DFT results

Calculations on InTiZnGa (Pmmm) with PBEsol+DMFT yield a calculated band gap of 0.00 eV.